Relaxed structures from a DFT study of interstitial Zn at the Al core of the 30° Shockley partial in AlAs (F-43m)

They can include metastable forms and reference structures, such as a clean host or a free molecule. Learned potentials proposed many of the starting structures, and made any amorphous part.

The defect in the perfect supercell (Al288As288Zn, charge -1, net moment 1 μB), relaxed in r2SCAN:
577
Lattice="20.8685 -19.675 0 20.8685 19.675 0 0 0 16.0646" pbc="T T T"
Al 20.875 -19.663 -0.001
As 20.871 -17.205 0
Al 23.187 -16.391 0
As 16.229 -13.923 0
As 23.182 -13.933 0
Al 18.549 -13.108 0
Al 25.5 -13.117 0
As 25.491 -10.658 0.003
As 11.591 -10.65 -0.001
As 18.547 -10.649 -0.001
Al 13.909 -9.832 -0.001
Al 20.866 -9.833 -0.001
As 13.912 -7.373 -0.001
As 20.868 -7.374 -0.001
As 27.811 -7.383 0.008
Al 9.274 -6.555 -0.001
Al 16.231 -6.555 -0.001
Al 30.131 -6.563 0.011
As 9.275 -4.097 -0.001
As 16.233 -4.097 -0.001
As 23.191 -4.096 -0.002
As 30.154 -4.099 0.004
Al 4.636 -3.279 -0.001
Al 11.594 -3.278 -0.001
Al 18.552 -3.277 -0.001
Al 32.465 -3.244 0.01
As 4.636 -0.821 0
As 11.594 -0.821 0
As 18.552 -0.82 -0.001
As 25.509 -0.818 -0.002
As 32.459 -0.786 0.012
Al 6.953 -0.004 0
Al 13.913 -0.001 -0.002
Al 20.87 0.003 -0.001
As 6.949 2.451 -0.001
As 20.868 2.461 -0.001
As 27.825 2.462 -0.002
As 34.779 2.482 0.003
Al 16.233 3.268 0.006
Al 23.186 3.282 -0.001
Al 30.142 3.287 -0.001
Al 37.1 3.294 0
As 16.236 5.718 0.014
As 23.185 5.742 -0.001
As 30.14 5.747 -0.001
Al 11.578 6.526 0.012
Al 18.547 6.557 0.003
Al 25.503 6.562 -0.001
Al 32.459 6.566 -0.001
As 11.541 8.969 0.016
As 18.562 9.014 0.018
As 25.504 9.021 -0.001
Al 20.872 9.842 0.005
Al 27.821 9.842 -0.001
As 20.879 12.301 0.006
As 27.824 12.301 -0.001
Al 23.191 13.12 0.002
As 23.189 15.579 -0.001
Al 18.563 16.42 0.004
As 13.963 12.287 0.079
Al 19.707 -16.391 2.007
As 19.705 -13.931 2.008
As 26.662 -13.936 2.007
Al 15.069 -13.108 2.008
Al 22.023 -13.114 2.008
As 22.02 -10.655 2.009
As 28.969 -10.658 2.009
As 15.069 -10.649 2.008
Al 10.431 -9.832 2.007
Al 17.388 -9.832 2.007
Al 24.339 -9.836 2.009
As 10.434 -7.373 2.007
As 17.39 -7.374 2.007
As 24.338 -7.377 2.01
As 31.298 -7.391 2.008
Al 12.752 -6.554 2.007
Al 19.709 -6.555 2.007
Al 26.658 -6.561 2.01
Al 33.601 -6.535 2.025
As 5.798 -4.096 2.007
As 12.754 -4.097 2.007
As 19.712 -4.097 2.007
As 26.667 -4.098 2.008
As 33.627 -4.08 2.008
Al 8.116 -3.277 2.008
Al 15.073 -3.277 2.007
Al 22.031 -3.277 2.006
Al 28.99 -3.279 2.004
Al 35.953 -3.267 2.009
As 1.162 -0.816 2.008
As 8.116 -0.82 2.008
As 15.074 -0.82 2.007
As 22.03 -0.817 2.007
As 28.986 -0.816 2.009
As 35.938 -0.806 2.006
Al 3.478 0.002 2.008
Al 10.435 0.001 2.008
Al 17.394 -0.003 2.01
Al 24.349 0.002 2.006
Al 31.301 0.021 2.013
Al 38.258 0.006 2.005
As 3.477 2.462 2.008
As 10.435 2.457 2.007
As 17.395 2.452 2.013
As 24.347 2.462 2.006
As 31.298 2.479 2.012
As 38.257 2.467 2.007
Al 5.795 3.28 2.007
Al 12.758 3.274 2.009
Al 19.71 3.281 2.009
Al 26.665 3.282 2.006
Al 33.619 3.292 2.01
As 12.76 5.726 2.011
As 19.709 5.738 2.011
As 26.663 5.742 2.007
As 33.618 5.751 2.009
Al 8.114 6.558 2.005
Al 15.073 6.571 2.01
Al 22.026 6.561 2.009
Al 28.98 6.565 2.007
As 15.042 9.023 1.962
As 22.031 9.02 2.012
As 28.981 9.024 2.007
Al 10.426 9.815 2.018
Al 17.361 9.848 1.999
Al 24.346 9.84 2.01
As 17.391 12.312 1.987
As 24.351 12.299 2.01
Al 19.708 13.116 2.01
Al 26.666 13.12 2.008
As 19.716 15.579 2.008
Al 22.03 16.397 2.008
Al 20.866 -19.673 4.014
As 20.866 -17.212 4.015
Al 23.185 -16.394 4.015
As 16.227 -13.931 4.016
As 23.184 -13.934 4.016
Al 18.545 -13.113 4.016
Al 25.504 -13.115 4.015
As 18.544 -10.654 4.016
As 25.498 -10.656 4.017
As 11.59 -10.649 4.015
Al 13.909 -9.832 4.015
Al 20.863 -9.835 4.016
Al 27.819 -9.837 4.016
As 13.911 -7.373 4.015
As 20.864 -7.376 4.016
As 27.822 -7.377 4.016
Al 9.275 -6.554 4.015
Al 16.23 -6.555 4.015
Al 23.183 -6.556 4.017
Al 30.145 -6.559 4.014
As 9.277 -4.096 4.015
As 16.233 -4.097 4.015
As 23.188 -4.096 4.015
As 30.145 -4.098 4.014
As 37.101 -4.096 4.017
Al 4.638 -3.276 4.016
Al 11.595 -3.276 4.015
Al 18.552 -3.279 4.016
Al 25.509 -3.278 4.014
Al 32.464 -3.272 4.016
As 4.639 -0.817 4.016
As 11.596 -0.819 4.016
As 18.553 -0.821 4.017
As 25.506 -0.817 4.015
As 32.46 -0.81 4.017
As 39.417 -0.816 4.014
Al 6.957 0.003 4.015
Al 13.916 0 4.016
Al 20.871 0.002 4.015
Al 27.826 0.002 4.015
Al 34.779 0.007 4.015
As 6.957 2.462 4.015
As 13.916 2.455 4.018
As 20.87 2.461 4.017
As 27.823 2.463 4.016
As 34.777 2.468 4.016
Al 9.277 3.282 4.014
Al 16.232 3.283 4.016
Al 23.188 3.282 4.015
Al 30.139 3.291 4.018
Al 37.096 3.284 4.015
As 9.275 5.74 4.014
As 16.23 5.74 4.016
As 23.186 5.741 4.016
As 30.139 5.75 4.017
Al 11.597 6.558 4.012
Al 18.544 6.568 4.015
Al 25.504 6.561 4.015
Al 32.458 6.567 4.016
As 11.597 9.016 4.021
As 18.537 9.027 4.007
As 25.506 9.021 4.017
Al 13.92 9.832 3.994
Al 20.857 9.841 4.014
Al 27.822 9.843 4.016
As 13.913 12.297 4.01
As 20.87 12.301 4.018
As 27.826 12.302 4.016
Al 16.234 13.117 4.002
Al 23.186 13.119 4.017
As 23.191 15.579 4.017
Al 18.549 16.397 4.012
Al 19.706 -16.394 6.023
As 19.705 -13.934 6.023
As 26.665 -13.934 6.023
Al 15.067 -13.112 6.023
Al 22.024 -13.114 6.023
As 15.067 -10.652 6.023
As 22.021 -10.655 6.023
As 28.983 -10.654 6.023
Al 10.432 -9.83 6.023
Al 17.386 -9.834 6.023
Al 24.34 -9.835 6.023
As 10.435 -7.372 6.023
As 17.387 -7.375 6.023
As 24.344 -7.376 6.023
As 31.304 -7.376 6.023
Al 12.753 -6.554 6.023
Al 19.706 -6.557 6.023
Al 26.666 -6.557 6.023
Al 33.629 -6.562 6.023
As 5.8 -4.096 6.023
As 12.755 -4.096 6.023
As 19.711 -4.099 6.023
As 26.666 -4.096 6.023
As 33.621 -4.098 6.023
Al 8.117 -3.275 6.023
Al 15.075 -3.278 6.023
Al 22.03 -3.277 6.023
Al 28.988 -3.28 6.023
Al 35.94 -3.279 6.023
As 1.159 -0.817 6.023
As 8.118 -0.817 6.023
As 15.076 -0.821 6.023
As 22.03 -0.818 6.023
As 28.984 -0.817 6.023
As 35.937 -0.816 6.023
Al 3.477 0.003 6.023
Al 10.436 0.004 6.023
Al 17.394 0.002 6.023
Al 24.348 0.002 6.023
Al 31.302 0.007 6.023
Al 38.256 0.001 6.023
As 3.477 2.462 6.023
As 10.436 2.462 6.023
As 17.392 2.459 6.023
As 24.347 2.461 6.023
As 31.299 2.468 6.023
As 38.256 2.463 6.023
Al 5.797 3.282 6.023
Al 12.756 3.282 6.023
Al 19.709 3.286 6.023
Al 26.664 3.283 6.023
Al 33.618 3.287 6.023
As 12.755 5.739 6.023
As 19.706 5.745 6.023
As 26.664 5.742 6.023
As 33.617 5.747 6.023
Al 8.117 6.562 6.023
Al 15.073 6.567 6.023
Al 22.024 6.563 6.023
Al 28.979 6.568 6.023
As 15.065 9.026 6.024
As 22.021 9.022 6.023
As 28.982 9.026 6.023
Al 10.439 9.839 6.023
Al 17.385 9.84 6.023
Al 24.34 9.84 6.023
As 17.383 12.302 6.023
As 24.349 12.3 6.023
Al 19.703 13.117 6.023
Al 26.665 13.12 6.023
As 19.709 15.579 6.023
Al 22.026 16.397 6.023
Al 20.866 -19.673 8.032
As 20.866 -17.212 8.031
Al 23.185 -16.394 8.031
As 16.227 -13.93 8.03
As 23.184 -13.934 8.03
Al 18.546 -13.113 8.03
Al 25.504 -13.115 8.031
As 18.544 -10.654 8.03
As 25.498 -10.656 8.029
As 11.59 -10.649 8.031
Al 13.909 -9.831 8.031
Al 20.863 -9.835 8.03
Al 27.818 -9.837 8.03
As 13.911 -7.373 8.031
As 20.864 -7.376 8.03
As 27.822 -7.377 8.03
Al 9.275 -6.554 8.031
Al 16.23 -6.555 8.031
Al 23.183 -6.556 8.029
Al 30.145 -6.559 8.033
As 9.277 -4.096 8.031
As 16.233 -4.097 8.031
As 23.188 -4.096 8.031
As 30.145 -4.098 8.032
As 37.101 -4.096 8.029
Al 4.638 -3.276 8.03
Al 11.595 -3.276 8.031
Al 18.552 -3.279 8.031
Al 25.509 -3.278 8.032
Al 32.464 -3.272 8.03
As 4.639 -0.817 8.03
As 11.596 -0.819 8.03
As 18.553 -0.821 8.03
As 25.507 -0.818 8.031
As 32.46 -0.81 8.029
As 39.417 -0.816 8.032
Al 6.957 0.003 8.031
Al 13.916 0 8.03
Al 20.871 0.002 8.031
Al 27.826 0.002 8.032
Al 34.779 0.007 8.031
As 6.957 2.462 8.031
As 13.916 2.455 8.028
As 20.87 2.461 8.029
As 27.823 2.463 8.031
As 34.777 2.468 8.03
Al 9.277 3.282 8.032
Al 16.232 3.283 8.03
Al 23.187 3.282 8.031
Al 30.139 3.291 8.028
Al 37.096 3.284 8.031
As 9.275 5.74 8.032
As 16.23 5.74 8.031
As 23.186 5.741 8.03
As 30.139 5.75 8.029
Al 11.597 6.558 8.034
Al 18.544 6.568 8.032
Al 25.504 6.561 8.031
Al 32.458 6.567 8.03
As 11.597 9.016 8.025
As 18.536 9.027 8.04
As 25.506 9.021 8.029
Al 20.857 9.841 8.032
Al 27.822 9.843 8.03
As 13.913 12.297 8.037
As 20.87 12.3 8.028
As 27.826 12.302 8.03
Al 16.234 13.117 8.044
Al 23.186 13.119 8.03
As 23.19 15.579 8.03
Al 18.55 16.397 8.034
Al 13.92 9.832 8.054
Al 19.707 -16.391 10.039
As 19.705 -13.931 10.038
As 26.662 -13.936 10.039
Al 15.069 -13.108 10.038
Al 22.023 -13.114 10.038
As 22.02 -10.655 10.037
As 28.969 -10.658 10.037
As 15.069 -10.649 10.039
Al 10.431 -9.832 10.039
Al 17.388 -9.832 10.039
Al 24.339 -9.836 10.037
As 10.434 -7.373 10.039
As 17.39 -7.374 10.039
As 24.338 -7.376 10.036
As 31.298 -7.391 10.039
Al 12.752 -6.554 10.039
Al 19.709 -6.555 10.039
Al 26.659 -6.561 10.037
Al 33.601 -6.534 10.022
As 5.798 -4.096 10.039
As 12.754 -4.097 10.039
As 19.712 -4.097 10.039
As 26.667 -4.098 10.038
As 33.627 -4.079 10.038
Al 8.116 -3.277 10.038
Al 15.073 -3.277 10.039
Al 22.031 -3.277 10.04
Al 28.99 -3.279 10.043
Al 35.953 -3.267 10.037
As 1.162 -0.816 10.038
As 8.116 -0.82 10.038
As 15.074 -0.82 10.039
As 22.03 -0.817 10.04
As 28.986 -0.816 10.038
As 35.938 -0.806 10.04
Al 3.478 0.002 10.038
Al 10.435 0.001 10.038
Al 17.394 -0.002 10.037
Al 24.349 0.002 10.04
Al 31.302 0.021 10.033
Al 38.258 0.006 10.041
As 3.477 2.462 10.038
As 10.435 2.457 10.039
As 17.395 2.452 10.033
As 24.347 2.462 10.04
As 31.298 2.479 10.034
As 38.257 2.467 10.039
Al 5.795 3.28 10.039
Al 12.758 3.274 10.037
Al 19.71 3.281 10.037
Al 26.665 3.282 10.04
Al 33.619 3.292 10.037
As 12.76 5.726 10.034
As 19.709 5.738 10.036
As 26.663 5.742 10.039
As 33.618 5.751 10.037
Al 8.114 6.558 10.042
Al 15.073 6.572 10.037
Al 22.026 6.561 10.038
Al 28.98 6.565 10.039
As 22.031 9.02 10.034
As 28.981 9.024 10.039
Al 10.426 9.815 10.027
Al 17.36 9.848 10.048
Al 24.346 9.84 10.037
As 24.351 12.299 10.036
Al 19.708 13.116 10.036
Al 26.666 13.12 10.038
As 19.716 15.579 10.038
Al 22.03 16.397 10.038
As 15.041 9.024 10.086
As 17.391 12.312 10.059
Al 20.875 -19.663 12.047
As 20.871 -17.204 12.046
Al 23.187 -16.391 12.046
As 16.229 -13.923 12.046
As 23.182 -13.933 12.046
Al 18.549 -13.108 12.046
Al 25.5 -13.117 12.046
As 25.492 -10.658 12.044
As 11.591 -10.65 12.047
As 18.547 -10.65 12.047
Al 13.91 -9.832 12.047
Al 20.866 -9.833 12.047
Al 27.811 -9.844 12.049
As 13.912 -7.373 12.047
As 20.868 -7.374 12.047
As 27.811 -7.383 12.039
Al 9.273 -6.555 12.047
Al 16.231 -6.555 12.047
Al 23.188 -6.556 12.048
Al 30.131 -6.563 12.035
As 9.275 -4.097 12.047
As 16.233 -4.097 12.047
As 23.191 -4.096 12.048
As 30.154 -4.099 12.043
As 37.116 -4.045 12.05
Al 4.636 -3.279 12.047
Al 11.594 -3.278 12.047
Al 18.552 -3.277 12.047
Al 25.513 -3.279 12.049
Al 32.465 -3.244 12.035
As 4.636 -0.821 12.046
As 11.594 -0.821 12.046
As 18.552 -0.82 12.047
As 25.509 -0.818 12.048
As 32.459 -0.786 12.034
As 39.43 -0.796 12.049
Al 6.953 -0.005 12.046
Al 13.913 -0.001 12.048
Al 20.87 0.003 12.047
Al 27.83 0.001 12.049
Al 34.783 0.023 12.049
As 6.949 2.45 12.047
As 13.912 2.454 12.048
As 20.868 2.461 12.047
As 27.825 2.462 12.048
As 34.779 2.482 12.044
Al 9.267 3.266 12.048
Al 16.233 3.269 12.04
Al 23.186 3.282 12.048
Al 30.142 3.287 12.047
Al 37.1 3.294 12.046
As 16.236 5.718 12.032
As 23.185 5.742 12.047
As 30.14 5.747 12.047
Al 11.577 6.526 12.034
Al 18.547 6.557 12.043
Al 25.503 6.562 12.047
Al 32.459 6.566 12.047
As 11.54 8.968 12.029
As 18.562 9.014 12.029
As 25.504 9.021 12.047
Al 20.871 9.842 12.041
Al 27.821 9.842 12.047
As 13.964 12.288 11.968
As 20.879 12.301 12.04
As 27.824 12.301 12.047
Al 23.191 13.12 12.044
As 23.189 15.579 12.047
Al 18.563 16.42 12.041
As 9.257 5.716 12.05
Al 16.258 13.169 12.098
Al 13.853 9.808 12.165
Al 19.719 -16.375 14.055
As 26.641 -13.956 14.055
As 19.712 -13.919 14.055
Al 15.069 -13.108 14.055
Al 22.03 -13.107 14.055
As 28.931 -10.704 14.056
As 15.069 -10.649 14.055
As 22.024 -10.649 14.055
Al 10.431 -9.832 14.055
Al 17.388 -9.832 14.055
Al 24.344 -9.834 14.055
As 10.433 -7.373 14.055
As 17.39 -7.373 14.055
As 24.347 -7.375 14.055
As 31.192 -7.407 14.056
Al 12.752 -6.554 14.055
Al 19.709 -6.555 14.055
Al 26.671 -6.56 14.056
Zn 34.905 -5.923 14.055
As 5.798 -4.097 14.055
As 12.754 -4.097 14.055
As 19.712 -4.096 14.055
As 26.674 -4.098 14.055
As 33.613 -3.922 14.055
Al 8.115 -3.278 14.055
Al 15.073 -3.278 14.055
Al 22.032 -3.277 14.055
Al 29 -3.285 14.055
Al 35.944 -3.198 14.055
As 1.16 -0.819 14.055
As 8.115 -0.821 14.055
As 15.074 -0.821 14.055
As 22.03 -0.817 14.055
As 28.99 -0.821 14.055
As 35.974 -0.742 14.055
Al 3.475 -0.004 14.055
Al 10.435 -0.002 14.055
Al 17.393 0 14.055
Al 24.35 0.002 14.055
Al 31.308 0.008 14.055
Al 38.283 0.045 14.055
As 3.469 2.454 14.055
As 10.434 2.453 14.055
As 17.39 2.456 14.055
As 24.347 2.462 14.055
As 31.302 2.47 14.055
As 38.272 2.498 14.055
Al 5.786 3.266 14.055
Al 12.753 3.281 14.055
Al 19.707 3.282 14.055
Al 26.666 3.282 14.055
Al 33.62 3.291 14.055
As 12.753 5.736 14.055
As 19.706 5.74 14.055
As 26.663 5.742 14.055
As 33.618 5.75 14.055
Al 8.088 6.528 14.055
Al 15.097 6.511 14.055
Al 22.024 6.563 14.055
Al 28.981 6.565 14.055
As 15.151 8.947 14.056
As 22.026 9.022 14.055
As 28.981 9.024 14.055
Al 10.382 9.789 14.055
Al 17.437 9.81 14.055
Al 24.343 9.84 14.055
Al 12.648 11.516 14.056
As 17.434 12.271 14.055
As 24.348 12.3 14.055
Al 19.732 13.115 14.055
Al 26.664 13.119 14.055
As 19.71 15.58 14.055
Al 22.025 16.396 14.055
Al 13.855 9.806 15.95
Al 16.258 13.168 16.012
Al 27.811 -9.844 16.062
Al 23.188 -6.556 16.063
As 37.116 -4.046 16.061
Al 25.513 -3.279 16.062
As 39.43 -0.796 16.062
Al 27.83 0.001 16.062
Al 34.783 0.023 16.062
As 13.912 2.454 16.063
Al 9.268 3.266 16.063
As 9.258 5.717 16.061
